First-principles data

Formula, Space group, Theory, Result
KCuZrS3, Cmcm, r²SCAN, compression modulus 44 GPa
Co3O8V3, "R-3m, no. 166", r²SCAN, net magnetic moment μ 0.00 Bohr magnetons per atom
rock-salt neptunium arsenide, -, r2SCAN+rVV10, formation energy from the elements -1.32 eV atom⁻¹
Nb2CO, R-3m, GGA-PBE, compression modulus 234 GPa
NbS4, "C2/m, no. 12", HSEsol, calculated band-gap energy 1.52 eV
CrCsF3, "P3_121, no. 152", r2SCAN+rVV10, D_calc 5.00 g cm⁻³; energy relative to the most stable decomposition products 71 meV/atom; cohesive energy Ec 4.34 eV atom⁻¹
CaPb2TeO6, P21/c, DD-r2SCANH with spin-orbit coupling, lowest direct band-to-band transition energy minus band gap in DD-r2SCANH 0.03 eV
FeWCl5, C2/m, r2SCAN+U+rVV10, net magnetic moment μ 1.00 Bohr magnetons per atom